According to LAK on r²SCAN geometries, an In atom (bonded to 5 O; to 6 O without the defect; 2.37 Å from the defect) at an O vacancy (charge +2; the missing O was bonded to 2 In and 2 Zn; nearest metals Zn at 2.2 Å, In at 2.3 Å, In at 2.4 Å, Zn at 2.5 Å and Zn at 3.4 Å) in amorphous InGaZnO4 (remark: such values missed their lab check, which had only other elements; a learned potential made the glass) has a quadrupole coupling C_Q of ¹¹⁵In of -158 MHz.